| crystal | case | theory | remark | result |
|---|---|---|---|---|
| a-Si3N4 with 4.3 NH2/nm² and 4.3 NH/nm² | reaction N-H* + Hf(NMe2)4 → N-Hf(NMe2)3* + HNMe2 (Hf(NMe2)4 = tetrakis(dimethylamido)hafnium) at a full inhibitor layer of 1,2,4-triazole (bound by triazole + NH2* → C2H2N3* + NH3; 3.4 per nm²), less one molecule per cell,, 1.16 nm² supercell, gas pressure 10 Pa | transition-state theory on rev-vdW-DF2//r2SCAN+rVV10 | not checked against measurements; its edge-sharing tetrahedra may be unusually reactive; one patch of a glass that a learned potential made; the slab has a lower form; with estimated vibrations | E_a(from adsorbed state, 250 °C) in the Arrhenius rate law 1.16 eV; common logarithm of the forward reaction rate coefficient (per second, from the adsorbed state) at 250 °C 1.9; log10 of the probability of reaction per gas-surface collision at 250 °C -11.3 |
| bare amorphous Al2O3 substrate | reaction Hf(NEtMe)4 → Hf(NEtMe)3* + NEtMe* (Hf(NEtMe)4 = tetrakis(ethylmethylamido)hafnium), 1.11 nm² supercell, gas pressure 10 Pa | transition-state theory on optB88-vdW//r2SCAN+rVV10 | r2SCAN+rVV10 missed its lab check on sticking probabilities; an unconfirmed saddle; crowded by its periodic images; includes a rearrangement of the surface; one patch of a glass that a learned potential made; with estimated vibrations | E_a(from adsorbed state, 250 °C) in the Arrhenius rate law 1.15 eV; common logarithm of the forward reaction rate coefficient (per second, from the adsorbed state) at 250 °C 3.4; log10(forward TOF / s⁻¹) at 250 °C, without the back reaction 3.3 |
| bare W(110) | reaction HfCp(NMe2)3 → C11H22HfN3* + H* (by C-H scission; HfCp(NMe2)3 = (cyclopentadienyl)tris(dimethylamido)hafnium) at a full inhibitor layer of methanesulfonic acid (bound by MeSO3H → CH3SO3* + ½ H2; 6.1 per nm²), less one molecule per cell,, 1.48 nm² cell, gas at 10 Pa | transition-state theory on rev-vdW-DF2//r2SCAN+rVV10 | not checked against measurements; a lower path may exist; the inhibitors move aside, over an unknown barrier; with estimated vibrations | E_a(from adsorbed state, 250 °C) in the Arrhenius rate law 2.38 eV; common logarithm of the forward reaction rate coefficient (per second, from the adsorbed state) at 250 °C -14.8; log10 of the backward rate constant (s⁻¹) at 250 °C 9.8; log10 of the probability of reaction per gas-surface collision at 250 °C -28.1 |
| a-SiO2 (4.1 OH/nm²) | reaction O-H* + AlMe3 → O-AlMe2* + CH4 (AlMe3 = trimethylaluminium) at a full inhibitor layer of (dimethylamino)trimethylsilane (bound by SiMe3(NMe2) + H* → SiC3H9* + C2H7N; 2.8 per nm²), 1.45 nm² supercell, gas pressure 10 Pa | transition-state theory on rev-vdW-DF2//r2SCAN+rVV10 | not checked against measurements; one patch of a glass that a learned potential made; the slab has a lower form; with estimated vibrations | E_a(from adsorbed state, 250 °C) in the Arrhenius rate law 1.12 eV; common logarithm of the forward reaction rate coefficient (per second, from the adsorbed state) at 250 °C -2.5; log10 of the backward rate constant (s⁻¹) at 250 °C -10.7; log10 of the probability of reaction per gas-surface collision at 250 °C -15.0 |
| a-HfO2 (6.7 OH/nm²) | reaction O-H* + HfCl4 → O-HfCl3* + HCl, 1.19 nm² supercell, gas pressure 10 Pa | transition-state theory on rev-vdW-DF2//r2SCAN+rVV10 | this method missed its lab check on sticking probabilities; one patch of a glass that a learned potential made | E_a(from adsorbed state, 250 °C) in the Arrhenius rate law 0.94 eV; common logarithm of the forward reaction rate coefficient (per second, from the adsorbed state) at 250 °C 3.4; log10 of the backward rate constant (s⁻¹) at 250 °C 10.6; log10 of the probability of reaction per gas-surface collision at 250 °C 0.0 |
| a-TiO2 (4.1 OH/nm²) | reaction [C4H9O3P]H* + MoCl5 → [C4H9O3P]MoCl4* + HCl at a full inhibitor layer of butylphosphonic acid (bound by BuPO3H2 + OH* → PC4H10O3* + H2O; 3.4 per nm²), less one molecule per cell,, 1.46 nm² supercell, gas pressure 10 Pa | transition-state theory on HSE06-D3(BJ)//r2SCAN+rVV10 | not checked against measurements; from a constrained structure, not a true saddle; one patch of a glass that a learned potential made; the products lie above the transition state; the reference layer relaxed to a lower form; with estimated vibrations | E_a(from adsorbed state, 400 °C) in the Arrhenius rate law 0.63 eV; common logarithm of the forward reaction rate coefficient (per second, from the adsorbed state) at 400 °C 8.5; log10 of the probability of reaction per gas-surface collision at 400 °C -1.0 |
| Mo(110) (clean surface) | reaction [CH3O3S]* + Mo(CO)6 → [CH3O3S]Mo(CO)5* + CO at a full inhibitor layer of methanesulfonic acid (bound by MeSO3H → CH3SO3* + ½ H2; 5.9 per nm²), less one molecule per cell,, 1.54 nm² supercell, gas pressure 10 Pa | transition-state theory on rev-vdW-DF2//r2SCAN+rVV10 | not checked against measurements; the reference layer relaxed to a lower form; with estimated vibrations | E_a(from adsorbed state, 250 °C) in the Arrhenius rate law 1.05 eV; common logarithm of the forward reaction rate coefficient (per second, from the adsorbed state) at 250 °C -1.2; log10 of the backward rate constant (s⁻¹) at 250 °C 8.6; log10 of the probability of reaction per gas-surface collision at 250 °C -15.0 |
| Ru(0001) (clean surface) | reaction Ru(EtCp)(dmpd) → C14H19Ru* + H* (by C-H scission; Ru(EtCp)(dmpd) = (2,4-dimethylpentadienyl)(ethylcyclopentadienyl)ruthenium), 1.01 nm² supercell, gas pressure 10 Pa | transition-state theory on optB88-vdW//r2SCAN+rVV10 | r2SCAN+rVV10 missed its lab check on sticking probabilities; a lower path may exist; crowded by its periodic images; the adsorbed molecule has a nearly broken bond | E_a(from adsorbed state, 250 °C) in the Arrhenius rate law 1.51 eV; common logarithm of the forward reaction rate coefficient (per second, from the adsorbed state) at 250 °C 0.0 |
| bare Cu(111) | reaction Ru(dmbd)(CO)3 → Ru(dmbd)(CO)2* + CO* (Ru(dmbd)(CO)3 = tricarbonyl(2,3-dimethylbutadiene)ruthenium) at a full inhibitor layer of butanethiol (bound by BuSH → C4H9S* + ½ H2; 6.1 per nm²), 1.48 nm² cell, gas at 10 Pa | transition-state theory on optB88-vdW//r2SCAN+rVV10 | not checked against measurements; a surface atom is drawn up, over an unknown barrier; from a constrained structure, not a true saddle; with estimated vibrations | E_a(from adsorbed state, 250 °C) in the Arrhenius rate law 4.40 eV; common logarithm of the forward reaction rate coefficient (per second, from the adsorbed state) at 250 °C -31.3; log10 of the probability of reaction per gas-surface collision at 250 °C -45.2 |
| a-Ta2O5 (4.7 OH/nm²) | reaction O-[C3H9Si]* + MoCl5 → O-MoCl4* + [C3H9Si]Cl at a full inhibitor layer of (dimethylamino)trimethylsilane (bound by SiMe3(NMe2) + H* → SiC3H9* + C2H7N; 3.9 per nm²), 1.27 nm² supercell, gas pressure 10 Pa | transition-state theory on HSE06-D3(BJ)//r2SCAN+rVV10 | not checked against measurements; a higher saddle may lie on the way; an unconfirmed saddle; one patch of a glass that a learned potential made; other bonds change too; the slab has a lower form; with estimated vibrations | E_a(from adsorbed state, 400 °C) in the Arrhenius rate law 2.77 eV; common logarithm of the forward reaction rate coefficient (per second, from the adsorbed state) at 400 °C -7.9; log10 of the backward rate constant (s⁻¹) at 400 °C 5.9; log10 of the probability of reaction per gas-surface collision at 400 °C -20.6 |
| H-terminated Si(110) (one H per top-layer Si atom) | reaction aniline → NHPh* + H* (by N-H scission, opening one of the surface's Si-Si bonds), 1.25 nm² supercell, gas pressure 10 Pa | transition-state theory on rev-vdW-DF2//r2SCAN+rVV10 | this method missed its lab check on sticking probabilities | E_a(from adsorbed state, 250 °C) in the Arrhenius rate law 1.38 eV; common logarithm of the forward reaction rate coefficient (per second, from the adsorbed state) at 250 °C -1.9; log10 of the backward rate constant (s⁻¹) at 250 °C 2.0; log10(forward TOF / s⁻¹) at 250 °C, without the back reaction -10.5 |
| pristine TiN(100) | reaction [C4H9O3P]H* + MoO2Cl2 → [C4H9O3P]MoO2Cl* + HCl at a full inhibitor layer of butylphosphonic acid (bound by BuPO3H2 → PC4H10O3* + ½ H2; 5.6 per nm²), less one molecule per cell,, 1.78 nm² supercell, gas pressure 10 Pa | transition-state theory on rev-vdW-DF2//r2SCAN+rVV10 | not checked against measurements; from a constrained structure, not a true saddle; the adsorbed precursor is ionized, so this holds only at about one per cell; the top may be a constrained point on the way into the layer; with estimated vibrations | E_a(from adsorbed state, 400 °C) in the Arrhenius rate law 0.79 eV; common logarithm of the forward reaction rate coefficient (per second, from the adsorbed state) at 400 °C 5.0 |